Simulation summary

DFT (PBEsol) gives an isolated sheet of Ge4H (Cl substituted for the outermost H atoms) a work function of 5.52 eV.